Simulation summary

SevenNet-0 (machine-learned potential) predicts that ZnCdSSe (Pm) has an E_mix (ref. Zn2SSe and Cd2SSe, both R3m) of 13.60 meV per atom.